crystal & space group & functional & net magnetization [μ_B/atom] \\
\hline
As4BeCdSi2 & I-4, no. 82 & r²SCANh & 0.0 \\
Ba2MnO6Ti & Fm-3m, no. 225 & r²SCAN+U & 0.0 \\
MoSe4Ta & P-6m2, no. 187 & optB86b-vdW & 0.0 \\
antiperovskite Ca3OSn & - & HSE06 & 0.0 \\